Calculated properties

substitutionally H-doped Zn2SnO4 (P4122) (3.12% of O sites, 1.5×10²¹ cm⁻³) (supercell with periodic neutral dopants, first shell 3 Zn and 1 Sn, lattice vectors of the undoped host (r2SCAN), local symmetry 1, scalar-relativistic (no SOC)) was studied in HSE06 on r²SCAN geometries (remark: not checked against measurements; the Fermi level is uncertain), where its Fermi level above the conduction band edge equals 1.113 eV.
Within r2SCAN, α-Ga2O3 (R-3c) with F on 1.04% of the O sites (6.5×10²⁰ cm⁻³) (periodic array of neutral dopants, at the undoped r2SCAN lattice, no spin-orbit coupling) (remark: not checked against measurements) is found to have a Fermi level above the conduction band edge of 0.882 eV.
Zn2SnO4 (P4122) with Sb on 12.5% of the Sn sites (1.5×10²¹ cm⁻³) (periodic array of neutral dopants, at the undoped r2SCAN lattice, no spin-orbit coupling) was studied in TASK on r²SCAN geometries (remark: not checked against measurements), where its Fermi level above the conduction band edge (undoped host with as many electrons in rigid bands) equals 1.286 eV and its density of states at the Fermi level (undoped host with as many electrons in rigid bands) equals 2.3e+21 per eV per cm³.
Cl_S-doped wurtzite CdS (P63mc, 6.25% of S sites, 1.2×10²¹ cm⁻³) (periodic impurity array (q = 0), undoped r2SCAN+rVV10 latt. params., w/o SOC) was studied in HSE06 on r²SCAN geometries (remark: not checked against measurements), where its Fermi level above the conduction band edge (undoped host with as many electrons in jellium) equals 1.424 eV.
Within TASK on r²SCAN geometries, ZnO:Ge (P6_3mc, N_Ge = 8.8×10²⁰ cm⁻³, substitutional on 2.08% of the Zn sublattice) (periodic impurity array (q = 0), undoped r2SCAN latt. params., site sym. 3m, w/o SOC) (remark: not checked against measurements) is found to have a Fermi level above the conduction band edge (undoped host with as many electrons in rigid bands) of 1.400 eV and a density of states at the Fermi level (undoped host with as many electrons in rigid bands) of 2.5e+21 per eV per cm³.
Within r2SCAN, substitutionally Al-doped Zn2SnO4 (P4122) (12.5% of Zn sites, 3.1×10²¹ cm⁻³) (periodically repeated neutral dopants, site with 6 O neighbors, r2SCAN lattice constants of the pristine host, no SOC) (remark: not checked against measurements) is found to have a Fermi level above the conduction band edge (undoped host with as many electrons in jellium) of 1.935 eV.
Within TASK on r²SCAN geometries, tin-doped GaP (F-43m) with a dopant concentration of 7.7×10²⁰ atoms/cm³ (3.12% of the gallium replaced) (non-SOC calculation, ordered array of neutral impurities, host at its undoped r2SCAN lattice constants) (remark: not checked against measurements; the sampled k-points may miss some valleys) is found to have a Fermi level above the conduction band edge of 0.211 eV.
Within r2SCAN, cubic SrTiO3 (Pm-3m) with La on 6.25% of the Sr sites (1.0×10²¹ cm⁻³) (periodic array of neutral dopants, at the undoped r2SCAN lattice, no spin-orbit coupling) (remark: not checked against measurements; forms that distort the whole host were lower) is found to have a Fermi level above the conduction band edge (undoped host with as many electrons in rigid bands) of 0.151 eV and a density of states at the Fermi level (undoped host with as many electrons in rigid bands) of 1.3e+22 per eV per cm³.
Within r2SCAN, substitutionally Zr-doped Zn2SnO4 (P4122) (6.25% of Zn sites, 1.5×10²¹ cm⁻³) (neutral dopants periodically arranged on sites of symmetry 2 with 6-fold oxygen coordination, undoped lattice constants from r2SCAN, SOC omitted) (remark: not checked against measurements; another form is close in energy, and other methods may prefer it) is found to have a Fermi level above the conduction band edge (undoped host with as many electrons in rigid bands) of 1.912 eV and a density of states at the Fermi level (undoped host with as many electrons in rigid bands) of 3.6e+21 per eV per cm³.
InSb (F-43m) with Si on 6.25% of the In sites (9.0×10²⁰ cm⁻³) (periodic array of neutral dopants, at the undoped r2SCAN+rVV10 lattice, no spin-orbit coupling) was studied in LAK on r²SCAN geometries (remark: not checked against measurements; the Fermi level is uncertain; the sampled k-points may miss some valleys), where its Fermi level above the conduction band edge equals 1.003 eV.
Within r2SCAN, α-Ga2O3:Nb (R-3c) with Nb_Ga on 3.12% of Ga sites, 1.3×10²¹ cm⁻³ (non-SOC calculation, ordered array of neutral impurities, host at its undoped r2SCAN lattice constants) (remark: not checked against measurements; the band is ill-defined, so it's taken as rigid; dopant states pin the Fermi level, so the carrier count is an estimate) is found to have a Fermi level above the conduction band edge of 0.384 eV.
Within r2SCAN, MgZnO2 (Pmc21) with Cl on 3.12% of the O sites (1.3×10²¹ cm⁻³) (ordered alloy, periodic array of neutral dopants, site beside 2 Mg and 2 Zn, at the undoped r2SCAN lattice, site symmetry m, no spin-orbit coupling) (remark: not checked against measurements; another form is close in energy, and other methods may prefer it) is found to have a Fermi level above the conduction band edge (undoped host with as many electrons in rigid bands) of 1.096 eV and a density of states at the Fermi level (undoped host with as many electrons in rigid bands) of 2.3e+21 per eV per cm³.
Within r2SCAN, ZnO (space group P63mc) doped with 2.6×10²¹ cm⁻³ Ti (6.25% of the Zn sublattice) (periodic array of neutral dopants, undoped r2SCAN lattice, site symmetry m, no SOC) (remark: not checked against measurements; another form is close in energy, and other methods may prefer it) is found to have a Fermi level above the conduction band edge (undoped host with as many electrons in rigid bands) of 1.769 eV and a density of states at the Fermi level (undoped host with as many electrons in rigid bands) of 3.3e+21 per eV per cm³.
Cl-substituted cubic SrTiO3 (Pm-3m) ([Cl] = 6.2×10²⁰ cm⁻³, 1.23% of O sites) (non-SOC calculation, ordered array of neutral impurities, host at its undoped r2SCAN lattice constants) was studied in LAK on r²SCAN geometries (remark: not checked against measurements; forms that distort the whole host were lower), where its Fermi level above the conduction band edge (undoped host with as many electrons in jellium) equals 0.109 eV.
Within LAK on r²SCAN geometries, CdSe:Al (wurtzite, P6₃mc) with Al replacing 2.78% of the Cd atoms (4.9×10²⁰ cm⁻³) (periodic impurity array (q = 0), undoped r2SCAN+rVV10 latt. params., w/o SOC) (remark: not checked against measurements) is found to have a Fermi level above the conduction band edge (undoped host with as many electrons in jellium) of 1.017 eV.
tellurium-doped BP (F-43m) with a dopant concentration of 6.7×10²⁰ atoms/cm³ (1.56% of the phosphorus replaced) (non-SOC calculation, ordered array of neutral impurities, host at its undoped r2SCAN lattice constants) was studied in TASK on r²SCAN geometries (remark: not checked against measurements), where its Fermi level above the conduction band edge (undoped host with as many electrons in jellium) equals 0.199 eV.